ScTiCo2 in No. 123 by DFT (PBEsol) → enthalpy of formation -0.41 eV/atom
Ba4PdAu in C2/c, (001) surface, 12.7 Å film by SevenNet-l3i5 (machine-learned potential) → E_surf 0.10 J/m^2
Ba3NF3 in No. 11, (010) facet, 8.0 Å thick film by DFT (PBEsol) → electron affinity 1.20 eV
Sn3PtS4Se4 in No. 6, O_i (q = 0) center, 24-atom supercell, elemental reference states by SCAN (remark: doubtful: it includes the strain energy of another functional's geometry) → defect formation enthalpy ΔH_f -1.19 eV
HfTi3P2 in No. 107 by SevenNet-0 (machine-learned potential) → elastic tensor component C44 60.46 GPa, ν_H 0.317, aggregate compressional wave velocity V_P 5.797 km s⁻¹, v_t (polycrystal) 3.000 km s⁻¹, Debye temperature (elastic) 401.6 K
CuMnSeTe in No. 8, Se_i (q = 0) center, 32-atom supercell, elemental reference states by DFT (PBEsol) → defect formation enthalpy ΔH_f -0.11 eV
Ga3AlSb4 in No. 115, Va_Sb (q = 0) center (next to 2 Al and 2 Ga), 32-atom supercell, elemental reference states by HSE06 hybrid DFT (remark: doubtful: it includes the strain energy of another functional's geometry) → defect formation enthalpy ΔH_f 3.67 eV
MnSnSe4 in No. 10, sheet, layer number N = 1 by HSE06 hybrid DFT (remark: doubtful) → electron affinity 5.44 eV
IrNiO4 in I41md by HSE06 hybrid DFT → calculated VBM–CBM gap 0.00 eV
Ca6AuZn5 in No. 12, Mg_Zn center (next to 8 Ca), 1/15 substitution by SG4 (remark: doubtful: it includes the strain energy of another functional's geometry) → substitution energy 0.29 eV
CsClF6 in R-3m by HSE06 hybrid DFT → calculated min. direct gap 4.481 eV
Y2PtIn in No. 123, (110) facet, 5.0 Å thick film by r2SCAN meta-GGA → E_surf 0.97 J/m^2
Y4As3Sb in No. 65, Va_Y (q = 0) center (next to 4 As and 2 Sb), 32-atom supercell, elemental reference states by rMS-RPBEl (remark: doubtful: it includes the strain energy of another functional's geometry) → defect formation enthalpy ΔH_f 5.54 eV
Fe5Al2 in R-3m, neutral Al vacancy, 28-atom cell by r2SCAN meta-GGA → avg. 1NN radial relaxation around the defect (+ outward, − inward) -0.069 Å, max. displacement of host atoms 0.253 Å
TaNb5V2C4 in No. 6, Va_V (q = 0) center (site 1 of 2), calculated in a cell of 24 atoms by r2SCAN meta-GGA → avg. 1NN radial relaxation around the defect (+ outward, − inward) 0.092 Å, max. displacement of host atoms 0.131 Å
Cs3MnH5 in No. 140, Li_i (q = 0) center, 36-atom supercell, elemental reference states by r2SCAN meta-GGA → defect formation enthalpy ΔH_f 0.71 eV